Calculated properties

compound & symmetry & system & method & result \\
\hline
PdRhSe3 & R-3 & point defect V_Rh (q = 0), 30-atom simulation cell & SOGGA11 & density of states N(E) averaged over approximately E_F ± 0.4 eV 0.544 states/eV per atom \\
Ta4CrW3N4 & I4mm & - & GGA-PBEsol & density of states N(E) averaged over approximately E_F ± 0.4 eV 0.295 states/eV per atom; G_H 188.9 GPa; isotropic Young's modulus in the Voigt–Reuss–Hill (VRH) scheme 477.7 GPa; highest Γ-point phonon frequency of the simulation cell 642.5 cm⁻¹; energy of mixing ΔE_mix (reference states: TaCrN and TaWN, both in space group P4/nmm) 8.556 meV atom⁻¹; ν_H 0.265 \\